Computed values

r²SCAN+rVV10 predicts that Ba4WN4Cl2 (space group P21/m) has a shear modulus of 17.0 GPa, a Young's modulus of 43.6 GPa, a Poisson ratio of 0.28, a density of 5.24 g/cm³, a hydrostatic bulk modulus of 27.2 GPa and a universal anisotropy index of 2.4.

r2SCAN meta-GGA gives BaPt4Sn12 (space group Im-3) a shear modulus of 18.4 GPa, a Young's modulus of 51.5 GPa, a Poisson ratio of 0.40, a density of 9.05 g/cm³, a hydrostatic bulk modulus of 82.9 GPa and a universal anisotropy index of 3.0.

r2SCAN meta-GGA gives Mn3Pt5 (space group Cmmm) a shear modulus of 90.4 GPa, a Young's modulus of 236 GPa, a Poisson ratio of 0.30, a density of 15.9 g/cm³, a hydrostatic bulk modulus of 200 GPa and a universal anisotropy index of 0.52.

r2SCAN meta-GGA gives SrRhZn$_{2}$ (space group #63) a shear modulus of 22.6 GPa, a Young's modulus of 59.2 GPa, a Poisson ratio of 0.31, a density of 6.30 g/cm³, a hydrostatic bulk modulus of 51.1 GPa and a universal anisotropy index of 0.75.